Simulation summary

r²SCAN+SOC gives PtCu$_{3}$Zn$_{4}$ (space group Pmma, #51) a density of states within about 0.4 eV of the Fermi energy of 0.282 states/eV per atom.
HISS predicts that substitutional bismuth on the scandium site in Sc$_{2}$AsSe (space group P6$_{3}$/mmc, #194) (dopant: Bi, 6.25%) has a density of states within about 0.4 eV of the Fermi energy of 0.351 states/eV per atom.
WC gives the (010) face of Ba$_{2}$HgO$_{2}$Br$_{2}$ (space group C2/m, #12) (10.6 Å thin film) an ionisation energy of 5.06 eV.
BEEF-vdW gives the (10-10) surface of ZrPd2Sb (space group P63/mmc) (11.5 Å film) a density of states within about 0.2 eV of the Fermi energy of 0.459 states/eV per atom.
PBEsol predicts that the (001) face of Ti$_{4}$O$_{5}$ (space group I4/m, #87) (6.2 Å thin film) has a density of states within about 0.2 eV of the Fermi energy of 0.482 states/eV per atom.
r²SCAN+rVV10 predicts that the (100) face of CoPt$_{3}$Ni$_{2}$ (space group C2/m, #12) (12.9 Å thin film) has a vacuum work function of 5.08 eV.
HSE06 predicts that the (11-20) surface of HfAgZn (space group P-6m2) (11.3 Å film) (remark: doubtful: it includes the strain energy of another functional's geometry) has a surface formation energy of 1.56 J m-2.
PBEsol predicts that BaAu2SnS4 (space group I222) has an electron effective mass of 0.40 m0.